{"compound": "Ru(0001) (clean surface)", "system": "surface Ru atom (bonded to 9 Ru, and to N of the adsorbate; level with the adsorbate-free surface's top heavy atom; one of 3 alike) beside the adsorbed product of the step N2H4 → NHNH2* + H* (N2H4 dissociates at a bond to H), surface concentration Γ = 0.99 nm⁻²", "method": "r2SCAN ΔSCF on r2SCAN+rVV10 geometries", "remark": "the product may have lower forms", "binding energy of the Ru 3d5/2 photoemission line (zero at the Fermi level, calibrated using one measured line) [eV]": 279.82, "ΔBE(Ru 3d5/2) vs. the substrate peak [eV]": -0.18, "initial-state contribution to the Ru 3d5/2 core-level shift relative to the substrate peak [eV]": -0.12, "relaxation contribution to the Ru 3d5/2 chemical shift with respect to the substrate peak [eV]": -0.06}
{"compound": "bare, unpassivated (110) RuAl", "system": "surface Ru atom (bonded to 6 Al and 4 Ru, and to Si of the adsorbate; level with the adsorbate-free surface's top heavy atom) beside intact adsorbed Si(OEt)4, surface concentration Γ = 1.00 nm⁻²", "method": "RPBE ΔSCF on r2SCAN+rVV10 geometries", "remark": "its lab check passed, but had no case like this; its calibration, in a metal, may not carry over; at best metastable, as a reacted form is lower", "binding energy of the Ru 3d5/2 photoemission line (zero at the Fermi level, calibrated using one measured line) [eV]": 278.75}
{"compound": "bare, unpassivated (001) surface of the C54 polymorph of TiSi2", "system": "Ru atom (in O4Ru; bonded to 4 O, and to Si and 2 Ti of the surface) of reacted RuO4 (split into O3Ru (on Si and Ti) and O (on Si and Ti)), surface concentration Γ = 0.64 nm⁻²", "method": "r2SCAN ΔSCF on r2SCAN+rVV10 geometries", "remark": "its lab check passed, but had no case like this; the thin slab distorts; the surface is metastable, as it has a lower form; its calibration, in a metal, may not carry over; other products may be lower; less sure for a transition metal in a compound", "binding energy of the Ru 3d5/2 photoemission line (zero at the Fermi level, calibrated using one measured line) [eV]": 279.71}
{"compound": "Mo(110) (clean surface)", "system": "Ru atom (bonded to 8 C, and to Mo of the surface) of intact adsorbed RuCpEt(CO)2, surface concentration Γ = 0.89 nm⁻²", "method": "RPBE ΔSCF on r2SCAN+rVV10 geometries", "remark": "its lab check passed, but had no case like this; its calibration, in a metal, may not carry over; less sure for a transition metal in a compound", "binding energy of the Ru 3d5/2 photoemission line (zero at the Fermi level, calibrated using one measured line) [eV]": 280.54}